According to HSE06, Cd2OTe (I-42d) ((001) biaxial strain, ε = +1.5%) has a theoretical direct gap Eg,dir of 0.592 eV, a strain-induced change in total energy of 1.282 meV per atom and an average in-plane normal stress (+ tensile, − compressive) of 0.562 GPa. At the PET-OMat-S (machine-learned potential) level, BaTaN3 (Cmcm) shows a maximum phonon frequency at Γ (simulation cell) of 1122 cm⁻¹.